DFT results

At the HSE06-D3(BJ)//r2SCAN+rVV10 level, the ligand transfer F* + PCl3 → Cl* + PFCl2, which hands Cl to a top Si atom (originally bonded to 3 O and 1 F) on F-covered α-cristobalite SiO2(101), 4.9 F per nm² (1.63 nm² surface cell) (remark: r2SCAN+rVV10 missed its lab check on barriers) shows an intrinsic barrier from the adsorbed state of 2.28 eV, a transition-state energy relative to the separated reactants of 1.89 eV, a reverse barrier height referenced to the adsorbed products of 1.95 eV and an effective barrier including desorption, defined as the largest rise from any state to a later state of 2.28 eV.